Within PBE+SOC, rhombohedral Zn₂SSe [R-3m] is found to have a calculated band gap of 0.0 eV.
orthorhombic Y₃TaO₇ [Cmmm] was studied in mBJ, where its calculated band gap equals 4.5 eV.
orthorhombic Ti₂TaVSi₄ [Pmm2] (+0.5% biaxial strain in the (001) plane) was studied in vdW-DF-cx, where its calculated band gap equals 0.0 eV.
Within DFT-PBE, wurtzite CdSe [P63mc] is found to have a calculated band gap of 0.5 eV. As measured, CdSe (P63mc) has a band gap of 1.8 eV (0 K).
Within DFT-PBE, a two-dimensional crystal of SnSSe is found to have a calculated band gap of 0.9 eV.
Mg3ZnO4 [C2/m] was studied in DFT-PBEsol, where its calculated band gap equals 3.2 eV.
trigonal CdHgSe₂ [P3m1] was studied in DFT-HSE06, where its calculated band gap equals 0.6 eV.
Within DFT-PBE, TiWSe5 [Pmn21] (at 2.5 GPa) is found to have a calculated band gap of 0.3 eV.
Within GW (G0W0@PBE), vacancy-ordered double perovskite rubidium hexachloroplatinate is found to have a calculated band gap of 4.1 eV.
Within DFT (LDA), h-BN [P63/mmc] is found to have a calculated band gap of 3.3 eV. In the lab, it shows a band gap of 6.4 eV (hexagonal, approximate).
rhombohedral Mg₂GeSiO₆ [R3] was studied in HSE06@PBE, where its calculated band gap equals 6.5 eV.
Within DFT (LDA), TiTaAl2 [Amm2] (+2% biaxial strain in the (010) plane) is found to have a calculated band gap of 0.0 eV.
Within AM05, triclinic H₂TeO₃ [P1] (at 10 GPa) is found to have a calculated band gap of 2.9 eV.
monoclinic ZrS₂ (zirconium disulfide) [P2₁/c] was studied in PBE0@PBE, where its calculated band gap equals 2.2 eV. Experiment gives ZrS2 (phase not stated) a band gap of 1.7 eV (bulk).
BaSrHf2O6 [P4/mmm] (-2% uniaxial strain along [001]) was studied in DFT-PBE, where its calculated band gap equals 3.6 eV.
Within B3LYP, monoclinic K₄TiCO₆ [C2] is found to have a calculated band gap of 5.6 eV.
HfO2 [P42/nmc] was studied in DFT-PBE, where its calculated band gap equals 4.7 eV. As measured, HfO2 (phase not stated) has a band gap of 5.9 eV.
Within PBE0, monoclinic K₂BiSbS₄ [C2/m] is found to have a calculated band gap of 2.4 eV.
Within HSE06@PBE, trigonal BaSrMg₄Bi₄ [P-3m1] (+1.2% uniaxial strain along [1-100]) is found to have a calculated band gap of 0.9 eV.
cubic Al₃InN₄ [Pm-3m] (-1% uniaxial strain along [110]) was studied in SCAN, where its calculated band gap equals 2.7 eV.
rhombohedral Si₅C₃Ge₂ [R3m] (+1% biaxial strain in the (0001) plane, other dimensions held) was studied in GFN1-xTB (tight binding), where its calculated band gap equals 0.0 eV.
Within HSE03, K2TaNbO6 [Pm] is found to have a calculated band gap of 3.1 eV. Experiment gives KTa0.5Nb0.5O3 (alloy) a band gap of 3.6 eV.
orthorhombic KY₂CuS₄ [Cmcm] (+0.5% biaxial strain in the (001) plane) was studied in DFT-HSE06, where its calculated band gap equals 1.9 eV.
Within HSE06@PBE, rhombohedral BaHgTe₂ [R-3m] is found to have a calculated band gap of 0.9 eV.